Calculated properties

a free-standing (001) film of 6 cation layers cut from monoclinic (P21/c) ZrO2, 2×1 cell, bare, doped with 1 Sr for Zr and 1 O vacancy per 54 Å² cell, dopants in the second cation layer / r²SCAN on r²SCAN+rVV10 geometries (remark: not checked against measurements) / solution energy relative to rock-salt SrO and monoclinic ZrO2 0.294 eV per Sr / vacuum-level step change ΔΔE_vac (doped minus undoped, dopant side minus opposite side) -1.02 eV